At the mBEEF level, ZrPt6Si4 in P-6m2 shows a DOS within ~0.4 eV of EF of 0.333 states/eV per atom. At the DFT (r2SCAN) level, the barium scandium zirconium oxide Ba3Sc2ZrO9 in P-3m1 shows a DOS within ~0.4 eV of EF of 0.803 states/eV per atom. According to hybrid DFT (HSE06), intermetallic Zn3PtSn8 in Pm-3m (remark: doubtful) has a DOS within ~0.4 eV of EF of 0.452 states/eV per atom. At the DFT (LDA) level, intermetallic PtAl5 in I4/mcm shows a DOS within ~0.4 eV of EF of 0.246 states/eV per atom.